With r2SCAN, we obtain for NaCl-type Al₀.₇₅Sc₀.₂₅N with calcium substituting for 4.17% of the cations and oxygen for 4.17% of the anions (fully relaxed, single Al₃₄Sc₁₂Ca₂N₄₆O₂ SQS) (remark: the same calculation in r2SCAN+rVV10 missed its lab check) a ΔE vs. wurtzite (B4) of 228.8 meV per formula unit.

With r2SCAN+rVV10, we obtain for NaCl-type Al₀.₆₇Sc₀.₃₃N with zinc substituting for 2.08% of the cations and oxygen for 2.08% of the anions (fully relaxed, single Al₃₁Sc₁₆ZnN₄₇O SQS) (remark: this method missed its lab check) a ΔE vs. wurtzite (B4) of 107.2 meV per formula unit.